| compound | space group | functional | result | observed |
|---|---|---|---|---|
| hexagonal LaRh2Cu3 | P6/mmm, #191 | DFT (r2SCAN) | field gradient Vzz (La) 2.06 ×10²¹ V/m²; field gradient's asymmetry (La) 0.00; quadrupole coupling size (La) 10.3 MHz; highest NQR line (La) 2.20 MHz; field gradient Vzz (Rh) -8.17 ×10²¹ V/m²; field gradient's asymmetry (Rh) 0.00 | - |
| rhombohedral Na3Np3ZrS8 | R-3m, #166 | DFT (r2SCAN) | net magnetic moment 0.80 μB per atom | - |
| orthorhombic AgZn3 | Pmm2, #25 | DFT (r2SCAN) | elastic constant (C44) 49.1 GPa; elastic constant (C55) 39.2 GPa; elastic constant (C66) 53.2 GPa | - |
| monoclinic PrCrO4Cl | C2/m, #12 | DFT (r2SCAN) | electron mass (at 16° from c) 2.1 m_e; electron mass (at 16° from the normal to the bc plane) 2.9 m_e; electron mass (along b) 3.9 m_e | - |
| monoclinic Ba7Ca5 | C2/m, #12 | DFT (r2SCAN) | density 2.84 g/cm³ | - |
| triclinic C26H38N4NiO4 | P-1, #2 | r2SCAN+rVV10 | electron density of states mass 6.4 m_e; effective density of conduction states at 300 K 4e+20 per cm³; distance to the next conduction band of its spin 0.00 eV; distance to the conduction bottom of the other spin 0.02 eV; hole mass 11 m_e; hole density of states mass 4.6 m_e | - |
| tetragonal Mo2MnSnN | P4/mmm, #123 | DFT (r2SCAN) | mean Bader basin volume (Mo) 15.3 Å³; mean Bader basin volume (Mn) 11.0 Å³; mean Bader basin volume (Sn) 19.7 Å³; mean Bader basin volume (N) 8.9 Å³ | - |
| orthorhombic Hf6CoZn5 | Immm, #71 | DFT (r2SCAN) | electrons per atom (filled shells, Hf 5d) 3.5; band centre from the Fermi level (filled shells, Hf 5d) -1.96 eV; electrons per atom (filled shells, Co 3d) 7.7; band centre from the Fermi level (filled shells, Co 3d) -2.43 eV; electrons per atom (filled shells, Zn 3d) 9.9; band centre from the Fermi level (filled shells, Zn 3d) -7.36 eV | - |
| monoclinic CaCoO3 | P21/m, #11 | r2SCAN+U | mean electron effective mass 5.10 electron masses | - |
| triclinic Ba4FePu3O12 | P-1, #2 | r2SCAN+U | hole mass (at 6° from [101]) 5.4 m_e; hole mass (at 10° from [110]) 7.3 m_e; hole mass (at 10° from [011]) 22 m_e | - |
| monoclinic Ca2GdRuO6 | Pc, #7 | DFT (r2SCAN) | electrons per atom (filled shells, Gd 5d) 1.2; band centre from the valence band top (filled shells, Gd 5d) -3.01 eV; electrons per atom (filled shells, Gd 4f) 7.1; band centre from the valence band top (filled shells, Gd 4f) -3.06 eV; electrons per atom (filled shells, Ru 4d) 5.5; band centre from the valence band top (filled shells, Ru 4d) -4.12 eV | - |
| γ-orthorhombic B | - | hybrid DFT (HSE06) | theoretical band gap 2.21 eV | band gap 2.1 eV (γ (orthorhombic)) |